First-principles data

| Formula | System | Functional | Remark | Result |
|---|---|---|---|---|
| non-crystalline SiO2 having 1.4 free OH groups per nm² of surface | one impact of a neutral 5 eV O atom, incident along the normal, aimed at a point 0.1 Å from the highest Si atom, on a line that passes 1.28 Å from O at the top and 1.96 Å from H 0.1 Å above the top, slab at 0 K, at the moment of the greatest force on the projectile | r2SCAN molecular dynamics | one trajectory, not a mean; a learned potential made the glass | force on the bombarding species 14.2 eV/Å; nearest-neighbour projectile–Si separation d_NN 1.45 Å; signed depth of the projectile from the uppermost host atom (positive downward) -0.48 Å; projectile kinetic energy 0.83 eV |
| extra Cl atom at the dangling bond of a Si atom bound to three C atoms in the vicinity of the Al2O3/4H-SiC(0001) interface | 0.9 Å into the 4H-SiC from interface 1, the Si face, (0001), of 4H-SiC against Al2O3 | r2SCAN | one site in one model; the site was built around H, so may be tight; a lower structure may be missing; the passivant also bonds to other atoms; not checked against measurements | ΔE_rxn of passivation by atom exchange with molecular Cl2 (< 0 if exothermic, mid-gap Fermi level in 4H-SiC) -3.12 eV; ΔE_pass for HCl → 1/2 H2 passivation (exothermic < 0), E_F at midgap of 4H-SiC -2.15 eV |
| short-circuited Cu/PbTiO3/Cu heterostructure (tetragonal P4mm film, all layers (001)-oriented) | 17 cation planes thick, ending in TiO2, fcc Cu strained to fit the film, abrupt single-domain model | HSE06 band edges on the r2SCAN+rVV10 line-up | this method missed its lab check; the electrode is strained by up to 8.7%; carriers spilled into the film in r2SCAN+rVV10, so barriers and fields reflect a pinned band edge, not the interface | Φ_n (P pointing away from the interface) 1.03 eV; electron barrier height for polarization directed toward the interface -0.01 eV; Φ_p (P pointing away from the interface) 1.83 eV; φ_Bp at the interface where P points from the film into the electrode 2.87 eV |
| dissociation of adsorbed AlCl2I into AlClI* and Cl* on Al-terminated NiAl(100) | - | rev-vdW-DF2 | this method puts whole depositions too far uphill | energy change of the surface reaction, each species adsorbed on its own -0.05 eV |
| amorphous In-Ga mixed oxide with a molar In-to-Ga ratio of 2:1 | O atom (bonded to 2 In and 1 Ga; 2.66 Å from the defect) at interstitial H (charge -1; as H on metal; nearest metals Ga at 1.6 Å, In at 2.5 Å, In at 2.8 Å, In at 3.0 Å and Ga at 3.2 Å) | r2SCAN | such values missed their lab check; a learned potential made the glass; usually not the lowest form at this charge | oxygen-17 quadrupolar coupling C_Q 6.10 MHz; EFG asymmetry parameter η 0.36 |
| H2O* dissociating to OH* + H* on Ru(10-15) at 1.2 chd/nm² | 1.69 nm² cell, chd: 1,3-cyclohexadiene | r2SCAN+rVV10//rev-vdW-DF2 | the same calculation in rev-vdW-DF2 missed its lab check on clean surfaces' barriers | barrier height from the adsorbed reactant to the transition state 0.65 eV; reverse barrier height, E_b,rev, from products at infinite separation on the surface 1.58 eV |
| diamond (C) | Ir at a substitutional site, charge -1, no free-carrier scattering, 1e20 defects/cm³ | r2SCAN + T-matrix and Boltzmann transport | this method missed its lab check on dopants that give free carriers | lattice thermal conductivity κ_L at room temperature in the mass-only approximation for defect scattering 492 W/m-K; κ_L (300 K, defect IFC perturbation only) 508 W/m-K |
| amorphous In-Ga mixed oxide with a molar In-to-Ga ratio of 1:2 | O atom (bonded to 1 In and 2 Ga; 3.43 Å from the defect) at interstitial H (charge +1; as a hydroxyl; nearest metals Ga at 2.5 Å, In at 2.6 Å, Ga at 2.7 Å, Ga at 2.8 Å and In at 3.2 Å) | r2SCAN | such values missed their lab check; a learned potential made the glass | oxygen-17 quadrupolar coupling C_Q 5.42 MHz; EFG asymmetry parameter η 0.13 |